First-principles data

When Gd on Ga's site in ZnInGaO4 in R3m (ordered model, neutral, 1e20 defects/cm³) is calculated with PBEsol (partly with r2SCAN force constants) + T-matrix and Boltzmann transport (remark: the same calculation in r2SCAN missed its lab check; the real, disordered material conducts heat much less well), the lattice thermal conductivity at 300 K (perpendicular to c) is 20.3 W/(m K) and the lattice thermal conductivity at 300 K (along c) is 14.4 W/(m K).